Simulation summary

| Compound | Symmetry | Theory | Result |
|---|---|---|---|
| Ir2Ni5Fe | Pbam | r2SCAN meta-GGA | electrons per atom (filled shells, Fe 3d) 6.5; band centre from the Fermi level (filled shells, Fe 3d) -3.45 eV; electrons per atom (filled shells, Ni 3d) 8.7; band centre from the Fermi level (filled shells, Ni 3d) -2.29 eV; electrons per atom (filled shells, Ir 5d) 8.1; band centre from the Fermi level (filled shells, Ir 5d) -3.29 eV |
| α-BiBr | C2/m | r2SCAN+rVV10 | electrons per atom (filled shells, Bi 6s) 1.9; band centre from the valence band top (filled shells, Bi 6s) -10.42 eV; electrons per atom (filled shells, Bi 6p) 2.7; electrons per atom (filled shells, Br 4p) 5.4; band centre from the valence band top (filled shells, Br 4p) -3.22 eV |
| Ni4Ca2Sb3As | P-4m2 | r2SCAN meta-GGA | electrons per atom (filled shells, As 4s) 1.8; band centre from the Fermi level (filled shells, As 4s) -11.34 eV; electrons per atom (filled shells, As 4p) 3.8; band centre from the Fermi level (filled shells, As 4p) -3.99 eV |
| CoAcIO6 | P312 | r2SCAN meta-GGA | electrons per atom (filled shells, Co 3d) 7.2; band centre from the valence band top (filled shells, Co 3d) -2.05 eV; electrons per atom (filled shells, Ac 6d) 0.9; band centre from the valence band top (filled shells, Ac 6d) -4.78 eV; electrons per atom (filled shells, Ac 5f) 0.4; band centre from the valence band top (filled shells, Ac 5f) -4.16 eV |
| C15 Rh2Gd | - | r2SCAN meta-GGA | electrons per atom (filled shells, Gd 5d) 2.1; band centre from the Fermi level (filled shells, Gd 5d) -2.60 eV; electrons per atom (filled shells, Gd 4f) 7.1; band centre from the Fermi level (filled shells, Gd 4f) -5.07 eV; electrons per atom (filled shells, Rh 4d) 8.3; band centre from the Fermi level (filled shells, Rh 4d) -2.52 eV |
| PuBiLi2S4 | P2/m | r2SCAN meta-GGA | electrons per atom (filled shells, Bi 6s) 2.0; band centre from the valence band top (filled shells, Bi 6s) -10.32 eV; electrons per atom (filled shells, Bi 6p) 2.1; electrons per atom (filled shells, Pu 6d) 2.1; electrons per atom (filled shells, Pu 5f) 5.3; band centre from the valence band top (filled shells, Pu 5f) -0.55 eV |
| HgNa2SI2 | Cmcm | r2SCAN+rVV10 | electrons per atom (filled shells, Hg 5d) 9.9; band centre from the valence band top (filled shells, Hg 5d) -6.03 eV; electrons per atom (filled shells, S 3p) 4.9; electrons per atom (filled shells, I 5p) 5.7; band centre from the valence band top (filled shells, I 5p) -0.87 eV |
| SnZnAg5 | P4/mmm | r2SCAN meta-GGA | electrons per atom (filled shells, Sn 5p) 3.2; band centre from the Fermi level (filled shells, Sn 5p) -3.17 eV |
| Ga3AgSr2Ge4 | P-4m2 | r2SCAN meta-GGA | electrons per atom (filled shells, Ag 4d) 9.8; band centre from the Fermi level (filled shells, Ag 4d) -5.25 eV; electrons per atom (filled shells, Ga 4s) 1.2; band centre from the Fermi level (filled shells, Ga 4s) -6.99 eV; electrons per atom (filled shells, Ga 4p) 2.2; band centre from the Fermi level (filled shells, Ga 4p) -4.32 eV |
| Sc2BaSi3O10 | P2_1/m | r2SCAN meta-GGA | electrons per atom (filled shells, O 2p) 5.1; band centre from the valence band top (filled shells, O 2p) -2.37 eV |
| Au2KAsS4 | I222 | r2SCAN+rVV10 | electrons per atom (filled shells, As 4p) 2.7; electrons per atom (filled shells, S 3p) 4.6; band centre from the valence band top (filled shells, S 3p) -3.43 eV |
| TaLa3O7 | P-1 | r2SCAN meta-GGA | electrons per atom (filled shells, La 5d) 1.1; band centre from the valence band top (filled shells, La 5d) -2.00 eV; electrons per atom (filled shells, La 4f) 0.2; band centre from the valence band top (filled shells, La 4f) -0.98 eV; electrons per atom (filled shells, Ta 5d) 2.3; band centre from the valence band top (filled shells, Ta 5d) -3.25 eV |